DFT results

Formula & Symmetry & System & Method & Remark & Result \\
\hline
alpha-Ti & P6$_{3}$/mmc, hexagonal & [0001]–[1$\bar{1}$00] shear strain: +3.6% & PET-MAD-S 1.6 (machine-learned potential) & without LO-TO splitting & highest Γ-point phonon frequency 193 1/cm \\
B2 LuIr & Pm-3m & -0.5% biaxial strain in the (001) plane & DFT (PBEsol) & doubtful & density of states within about 0.2 eV of the Fermi energy 0.216 states/eV per atom; average electron speed at the Fermi level 2.505 10⁵ m/s \\
AlBP$_{2}$ & P3m1, trigonal & -2% biaxial strain parallel to (0001) & HSE06@PBE & - & theoretical direct gap E$_{g}$,dir 1.943 eV \\
Cr$_{4}$Sn$_{2}$O$_{9}$F$_{2}$ & C2/m, monoclinic & - & r2SCAN meta-GGA & - & highest spin moment of any atom 2.580 μ_B \\